Calculated properties

α-cristobalite SiO2(101) surface with 4.9 single silanol groups per nm², band of the Mg-O stretch of OH2 bonded to Mg (one mode per cell) at the reacting site before the step Mg-O-H* + HfCl4 → Mg-O-HfCl3* + HCl (earlier: MgCp2 binds at O-H and loses Cp as CpH, then H2O replaces the grafted group's Cp with OH, releasing CpH), lateral cell size 1.6 nm² | rev-vdW-DF2 (remark: other bonds also changed, which the equation doesn't show) | mean bond length ⟨r⟩ of the stretching bonds 2.010 Å
Ni(111) with its terrace covered by 1.2 Br per nm², etch step *Ni + *Br → NiBr(g) (the Ni is an adatom, and takes Br from the terrace), lateral cell area of 0.83 nm² | r2SCAN+rVV10 (remark: the open-shell product is less sure) | ΔZPE for the step to the separated products -0.03 eV
tetragonal Al3Ru2 [I4/mmm], freestanding 0.65-nm-thick (110)-oriented thin film, 3-atomic-layer-thick film | PBEsol on rescaled r2SCAN geometries | N(EF) 0.577 states/(eV atom)
amorphous Ga2O3, reaction Ga-O + H2S → Ga-SH + H-O of one molecule with one Ga-O bond, at one 1.79 Å bond picked for a low transition state and for a low product, with the attacked Ga bonded to 4 O, and the leaving O to 2 Ga at an angle of 103° to the bond | PBE0-D3(BJ) on r2SCAN+rVV10 geometries (remark: the same calculation in r2SCAN+rVV10 missed its lab check on reaction energies; a learned potential made the glass; other bonds change too; the search is unsure in glasses with a metal; the molecule falls apart with next to no barrier; the attacked bond doesn't fully break) | E(product) − E(empty glass) − E(free molecule) -1.15 eV
the aqueous cleavage of the Si-Ge bond of Si(OH)F2-GeH3 (a cluster model of SiGe) by HF2⁻, 3 further explicit waters, etchant at 1 mol/L, an alternative to the lowest path found, associative path | r2SCAN-D4/SMD//B3LYP-D4 (remark: this method missed its lab check; ωB97M-V's barriers for Ge and SiGe are far above those from measured etch rates) | ΔG‡(25 °C, largest rise from reactants or any earlier minimum) 44.6 kJ mol⁻¹
amorphous Al3O3N, reaction Al-O + HCl → Al-Cl + H-O of one molecule with one Al-O bond, at one 1.76 Å bond picked as typical, with the attacked Al bonded to 2 O and 2 N, and the leaving O to 3 Al at angles of 93° and 137° to the bond, in the product | r2SCAN+rVV10 (remark: a learned potential made the glass; other bonds change too; the attacked bond doesn't fully break) | net atomic charge on the attacked Al (Bader) 2.44 e | partial charge (Bader) on the leaving O -1.55 e | partial charge (Bader) on the molecule's Cl -0.88 e | partial charge (Bader) on the transferred H 0.65 e
dissociation of adsorbed HCOOH to adsorbed CHOH and O on Ir(211) with 1.6 preadsorbed acetylacetonate ligands per nm², 1.82 nm² cell, acac: acetylacetonate | optB88-vdW//rev-vdW-DF2 (remark: the same calculation in rev-vdW-DF2 missed its lab check on clean surfaces' barriers; the layer has a lower arrangement that the search missed; counts from the reactant's rearranged layer; the top may be too high, as its layer is in a higher form than the reactant's; the search may have missed a lower arrangement of the layer; the clean surface's cell may differ in width) | ΔEa,app (covered − clean), with gas-phase reference states 0.15 eV
gaseous RuO2Cl2, name: dichlorodioxoruthenium | binary-encounter-Bethe (BEB) theory on G0W0 levels//ωB97X-D3(BJ) (remark: not checked against measurements) | electron-impact total ionization cross section (TICS) at 100 eV 13.8 Å² | electron-impact total ionization cross section (TICS) at 200 eV 11.4 Å² | electron-impact total ionization cross section (TICS) at 500 eV 6.87 Å² | electron-impact total ionization cross section (TICS) at 1000 eV 4.22 Å²
Zn_Se point defect in suspended monolayer 2H-WSe2 | rev-vdW-DF2 | lowest-energy charge state for a mid-gap Fermi level 0.00 e
wurtzite AlN with 8.33% Zn and 8.33% Ti on the cation sublattice, (0001) film, +2% biaxial strain, Al40Zn4Ti4N48 SQS cell, homogeneous polarization switching via the h-BN-like structure | PBEsol (remark: not checked against measurements) | ΔEsw (switching barrier) 189.5 meV per formula unit | energy of the switched state referenced to the as-built state, dopants staying on the same sites 2.3 meV per formula unit | ferroelectric polarization Ps along c, half of the total reversal 2P_s 118.8 μC/cm2
amorphous Ga-Zn oxide (Ga:Zn = 2:1), O atom (neighbours Ga at 1.81 Å (which has 4 O), Zn at 1.93 Å (4 O), Zn at 1.95 Å (4 O)), defect-free, quenched sample 7, 1 eV broadening, energy scale calibrated to ZnO's measured peak | LAK with a full core hole on r2SCAN geometries (remark: such values missed their lab check; a learned potential made the glass) | E_onset (O K-edge, σ = 0.25 Mb) 531.78 eV | absorption-weighted mean photon energy ⟨E⟩ at the O K edge from 528 to 548 eV 538.74 eV | O K-edge NEXAFS peak position (1st of 2) 535.6 eV | O K-edge XAS peak position (peak 2 of 2) 544.4 eV
V2AlC [P63/mmc], Nb on Al's site | RPBE on r2SCAN geometries (remark: not checked against measurements) | dissolution energy of Nb with elemental bulk Nb and Al as reference states 0.92 eV